With PBEsol, we obtain for tetragonal SrWO₄ (at p = 7.5 GPa) a lattice constant a of 5.283 Å, a lattice constant c of 11.38 Å, a density of 7.017 g/cm³, a mean distance to the nearest neighbour of 1.896 Å, a shortest distance from O to its first shell of neighbours of 1.780 Å and a longest distance from O to its first shell of neighbours of 1.780 Å. Experiment gives SrWO4 (scheelite type, I41/a) at ambient pressure a = 5.4, c = 11.91 Å. Experiment gives SrWO4 (scheelite, I41/a) at ambient pressure a density of 6.35 g/cm³ (calculated from X-ray cell).
With PBEsol, we obtain for Ga-II in No. 220 (uniaxially strained by +1.6% along [111], zero transverse strain) a density of states within about 0.2 eV of the Fermi level of 0.408 states/eV per atom, an energy relative to the unstrained cell of 1.068 meV/atom and a uniaxial stress, positive in tension of 1.287 GPa.